Computed values

When a defect pair of zinc substituting for gallium and the arsenic vacancy in gallium arsenide (GaAs) (net magnetization 0 μB (q = +2), 1 μB (q = +1)) is calculated with DD-r2SCAN (remark: one charge is never the lowest (negative U); such values missed their lab check), the vertical emission energy if radiative (electron capture at charge +2) is 0.51 eV and the vertical photoionization energy (hole release from charge +2) is 0.84 eV.
When cobalt substituting for aluminum in rhombohedral LaAlO₃ (R-3c) (net magnetization 1 μB (q = +1), 0 μB (q = 0)) is calculated with r2SCAN (remark: such energies were too low in their lab check), the vertical emission energy if radiative (electron capture at charge +1) is 3.00 eV and the vertical photoionization energy (hole release from charge +1) is 1.39 eV.
When a substitutional scandium impurity in C (Fd-3m) (net magnetization 0 μB (q = +1), 1 μB (q = 0)) is calculated with HISS (remark: the spin is unsure; may be a broken-symmetry spin state; such values missed their lab check), the vertical emission energy if radiative (electron capture at charge +1) is 4.67 eV, the vertical photoionization energy (electron release from charge 0) is 5.19 eV, the vertical emission energy if radiative (hole capture at charge 0) is 0.83 eV and the vertical photoionization energy (hole release from charge +1) is 1.35 eV.
We ran DD-r2SCAN on the yttrium vacancy in C-type Y₂O₃ (6-fold O-coordinated Y site, mean distance 2.28 Å, total magnetic moment 0 μB for q = -1 and 1 μB for q = -2, metastable configuration for q = -1) (remark: one charge is never the lowest (negative U); a lower electronic state was found; one charge would lose its carrier to a band; such values missed their lab check) and found that its vertical emission energy if radiative (electron capture at charge -1) is 5.73 eV.